DFT results

According to DFT (r2SCAN), FeCoC (P2/m) (spins parallel) (remark: doubtful) has a volume of 9.4 A^3/atom.